First-principles data

We ran r2SCAN+U on monoclinic Ag₂CuNpO₆ (C2/m, No. 12) and found that its D(E_F) is 0.27 per eV per atom.
When tetragonal V₅Mn₄Ir (P4/mmm, No. 123) is calculated with DFT-r2SCAN, the D(E_F) is 0.58 per eV per atom.
When CrFeCoNi (Pm) is calculated with DFT-r2SCAN, the D(E_F) is 0.72 per eV per atom.
We ran DFT-r2SCAN on triclinic Ag₂Au₅Zn₄ (P1̄, No. 2) and found that its D(E_F) is 0.26 per eV per atom.
We ran DFT-r2SCAN on orthorhombic YAgAs₂ (Pnma, No. 62) and found that its D(E_F) is 0.12 per eV per atom.
When orthorhombic TaCuZnGa (Pmmm, No. 47) is calculated with DFT-r2SCAN, the D(E_F) is 0.31 per eV per atom.
When orthorhombic Ca₂NiGe₃ (Fmmm, No. 69) is calculated with DFT-r2SCAN, the D(E_F) is 0.39 per eV per atom.
When orthorhombic FeCoP₂ (Pmc2₁, No. 26) is calculated with DFT-r2SCAN, the D(E_F) is 0.17 per eV per atom.
When orthorhombic W₅Cr (Cmmm, No. 65) is calculated with DFT-r2SCAN, the D(E_F) is 0.45 per eV per atom.
We ran DFT-r2SCAN on rhombohedral Y₈Ge₃SeS₄ (R3̄m, No. 166) and found that its D(E_F) is 0.22 per eV per atom.
When monoclinic Ho₇Au₂Te₂ (C2/m, No. 12) is calculated with DFT-r2SCAN, the D(E_F) is 0.57 per eV per atom.
We ran DFT-r2SCAN on CaPdTe (P63mc) and found that its D(E_F) is 0.004 per eV per atom.
When monoclinic Ta₃VIr₄ (P2/m, No. 10) is calculated with DFT-r2SCAN, the D(E_F) is 0.62 per eV per atom.
We ran DFT-r2SCAN on tetragonal Mg₄TaPd₁₅ (P4/mmm, No. 123) and found that its D(E_F) is 0.73 per eV per atom.
When monoclinic Mg₂PtGe₂ (C2/m, No. 12) is calculated with DFT-r2SCAN, the D(E_F) is 0.27 per eV per atom.
When orthorhombic La₄AsP₂S (Imma, No. 74) is calculated with r2SCAN+rVV10, the D(E_F) is 0.25 per eV per atom.